First-principles data

When monoclinic Ge₅SiSn₂ (Cm, No. 8) is calculated with PBE, the average distance from Si to its 4 nearest neighbors is 2.492 Å and the average distance from Ge to its 4 nearest neighbors is 2.575 Å.
We ran PBEsol on Na4SiGeO6 (Cm) and found that its average distance from Si to its 4 nearest neighbors is 1.654 Å and its average distance from Ge to its 4 nearest neighbors is 1.771 Å.
When monoclinic O₄SiSn (C2, No. 5) is calculated with PBEsol, the average distance from Si to its 4 nearest neighbors is 1.623 Å.
When monoclinic GeO₄Si (C2, No. 5) is calculated with PBEsol, the average distance from Si to its 4 nearest neighbors is 1.629 Å.
When monoclinic GeN₈SiSn₄ (Pm, No. 6) is calculated with PBEsol, the average distance from Si to its 4 nearest neighbors is 1.789 Å and the average distance from Sn to its 4 nearest neighbors is 2.026 Å.
We ran r2SCAN on monoclinic CdO₇Si₂Sn (C2, No. 5) and found that its average distance from Si to its 4 nearest neighbors is 1.629 Å.
When monoclinic Ge₃N₈Si₃ (Pm, No. 6) is calculated with PBE, the average distance from Si to its 4 nearest neighbors is 1.759 Å.
We ran PBE+D3(BJ) on orthorhombic CGeO₂Si (C222₁, No. 20) and found that its average distance from Si to its 4 nearest neighbors is 1.760 Å.
When monoclinic GeN₄SiSn (Pm, No. 6) is calculated with PBEsol, the average distance from Si to its 4 nearest neighbors is 1.766 Å and the average distance from Sn to its 4 nearest neighbors is 2.017 Å.
When monoclinic Ge₃SiSn₂ (Cm, No. 8) is calculated with PBEsol, the average distance from Si to its 4 nearest neighbors is 2.484 Å and the average distance from Ge to its 4 nearest neighbors is 2.550 Å.
We ran r2SCAN on monoclinic N₄SiSnZn₂ (Pc, No. 7) and found that its average distance from Si to its 4 nearest neighbors is 1.753 Å.